bare monoclinic HfO2(-111), Hf atom (in C6H18HfN3; bonded to 3 N, and to 3 O of the surface) of the adsorbed product of the step Hf(NMe2)4 → Hf(NMe2)3* + NMe2*, coverage 0.76 per nm² by r2SCAN on r2SCAN+rVV10 geometries (remark: the product may have lower forms) → ground-state Bader charge of Hf 2.46 e, Q_Bader of Hf (final state, incl. core-hole charge) 2.51 e, Bader electrons gained by the adsorbate upon core-hole creation (overestimates the charge transfer) 0.40